Simulation summary

The (1-22) facet of triclinic VZr15O32 (No. 1) was studied in r2SCAN+U, where its CO adsorption energy at a metal or metalloid cation site equals -0.46 eV.
orthorhombic Ca2PN3 (No. 64) was studied in r2SCAN, where its B_0 equals 130 GPa.
Within RPA, on RPBE's structures, the (001) facet of tetragonal Ti3O4 (No. 139) (sites: 1) is found to have a RPA adsorption energy of H of 0.07 eV.
Within r2SCANh, orthorhombic ordered Mg0.125Zn0.875InAlO4 (No. 42) is found to have a calculated electronic band gap of 3.23 eV.
Within r2SCAN, an interstitial C atom in trigonal Zr6O (No. 162) is found to have a binding energy E_b of one inserted C atom of 1.85 eV, a relaxation volume of one C interstitial of 5.8 Å^3 and a change in total magnetic moment of the cell on adding one C atom of 0.00 Bohr magnetons.
Within r2SCAN, the (10-1) facet of monoclinic Ca3Si2P4 (No. 14) is found to have a surface energy of 0.61 J/m2.
The (100) facet of tetragonal Pd4CaSb2 (No. 136) was studied in r2SCAN, where its workfunction equals 3.24 eV.
monoclinic Sn2AgSb3 (No. 9) was studied in r2SCAN+rVV10, where its D_calc equals 5.86 g/cm³, its E_hull (compound itself excluded from the hull) equals 73 meV per atom, its cohesive energy equals 3.02 eV/atom and its electronic DOS g(E_F) equals 0.05 per eV per atom.
tetragonal Pt4Ni3Sc (No. 139) was studied in r2SCAN, where its formation energy from the elements equals -0.51 eV/atom.
M-type GdTaO4 (C2/c) was studied in r2SCAN, where its formation energy from the elements equals -3.51 eV/atom.
The (111) surface of CoIn3 (P42/mnm) was studied in RPBE, where its H adsorption energy (RPBE) equals -0.22 eV, its RPBE-calculated adsorption energy E_ads for OH equals -0.24 eV and its energy of adsorption of H minus that of OH using the Hammer–Hansen–Nørskov revised PBE (RPBE) functional equals 0.03 eV.
orthorhombic SnSc2O5 (No. 63) was studied in r2SCAN, where its G-modulus equals 65 GPa and its modulus of elasticity in tension equals 173 GPa.
Within HSE06, orthorhombic GaTeI (No. 62) is found to have a calculated smallest valence-to-conduction band separation at the same k-point of 2.41 eV.
Within r2SCAN+rVV10, rhombohedral Ga3O7As (No. 160) is found to have a formation energy from the elements of -1.88 eV/atom.
Within the study of a defect in DD-RSH-CAM (with r2SCAN's lattice and size correction), Mg replacing Sc in orthorhombic ordered Sc0.25Al0.75N (No. 38) is found to have a depth of the defect donor level below the conduction band edge (DD-RSH-CAM functional) of 4.36 eV, an acceptor charge transition level (CTL) of the defect above E_V in DD-RSH-CAM of 1.57 eV and a DD-RSH-CAM energy separation between the deepest defect level and the nearer of the VBM and CBM of 1.57 eV.
Within HSE06, orthorhombic MoMg3N4 (No. 31) is found to have a smallest HSE06 direct gap between the first and second conduction bands near the band edge (up to 5 eV) of 0.01 eV.
Within r2SCAN, orthorhombic Cu2BaS2 is found to have a formation energy from the elements of -1.12 eV/atom.
Within HSE06, orthorhombic AuCs4Cl3 (No. 65) is found to have a calculated electronic band gap of 3.98 eV.
InSnBr3 (R3c) was studied in HSE06, where its calculated electronic band gap equals 3.24 eV.
rhombohedral Ni15Tb2Li2 (No. 166) was studied in r2SCAN, where its D_calc equals 8.57 g/cm³, its E_hull (compound itself excluded from the hull) equals -5 meV per atom and its electronic DOS g(E_F) equals 0.82 per eV per atom.
Within r2SCAN+rVV10, the (110) facet of tetragonal SnZnTl2Te4 (No. 121) is found to have an ionization energy of 4.53 eV.
Within r2SCAN, monoclinic Rh15Mn16MoSi16 (No. 8) (remark: the magnetic order is undecided) is found to have a net spin moment of 1.25 μB/atom.
Within HSE06, tetragonal Ba2SeO5 (No. 107) is found to have a calculated smallest valence-to-conduction band separation at the same k-point of 4.00 eV, a calculated fundamental gap including spin–orbit effects of 4.00 eV, a D_calc of 5.22 g/cm³ and an E_hull (compound itself excluded from the hull) of 36 meV per atom.
Within r2SCAN+U, the (01-12) facet of delafossite cuprous ferrite (No. 166) is found to have a H adsorption energy at an anion site of -0.47 eV.
cubic Zn3Zr3N (No. 227) was studied in r2SCAN+rVV10, where its G-modulus equals 89 GPa and its modulus of elasticity in tension equals 222 GPa.
Within r2SCAN, interstitial H in Pd5Al3 (Pbam) is found to have a binding energy E_b of one inserted H atom of -0.70 eV, a relaxation volume of one H interstitial of 3.6 Å^3 and a change in total magnetic moment of the cell on adding one H atom of 0.00 Bohr magnetons.
Within r2SCAN, the (111) facet of tetragonal SnHf2 (No. 140) is found to have a workfunction of 3.73 eV.
Within r2SCAN, the (11-21) surface of ThRu3B2 (P6/mmm) is found to have a surface energy of 2.04 J/m2.
tetragonal ordered Cd0.5Zn0.5GeP2 (No. 82) was studied in r2SCAN, where its net spin moment equals 0.00 μB/atom.
rhombohedral WNb2Ba4O12 (No. 160) was studied in a search for surface states (r2SCAN) (remark: a learned potential puts a cut that couldn't be used 0.38 J/m² lower), where its calculated intrusion of empty surface bands into the bulk gap equals 0.00 eV, its calculated intrusion of filled surface bands into the bulk gap equals 0.15 eV and its calculated total extent of surface states into the band gap equals 0.15 eV.
Within r2SCANh, Rh2O3(II)-type gallium(III) oxide is found to have a calculated electronic band gap of 4.26 eV. Measurements on Ga2O3 (β, C2/m) find a band gap of 4.8 eV (298 K).
The (30-31) facet of hexagonal Cu3Pt2Lu (No. 191) was studied in r2SCAN+rVV10, where its surface energy equals 2.01 J/m2.